Calculated properties

When an O atom (neighbours Ga at 1.88 Å (which has 4 O), Zn at 2.02 Å (3 O), Zn at 2.06 Å (5 O), In at 2.34 Å (3 O); 2.62 Å from the defect) at an O vacancy (charge 0; the missing O was bonded to 1 In, 1 Ga and 1 Zn; nearest metals In at 1.6 Å, Ga at 1.6 Å, Zn at 2.7 Å, Zn at 3.1 Å and Ga at 3.4 Å) in non-crystalline InGaZnO4 is calculated with r2SCAN with half a core hole (remark: such values missed their lab check; a learned potential made the glass), the shift of the onset of the O K-edge absorption (relative to the same atom without the defect) is 0.28 eV and the shift of the centroid of the O K-edge absorption (relative to the same atom without the defect) is -0.30 eV.